[PBE] Cd₃Ga₂SnO₈ (Cm, no. 8), +1% biaxial strain in the (100) plane: average volume per atom = 13.5 Å3/atom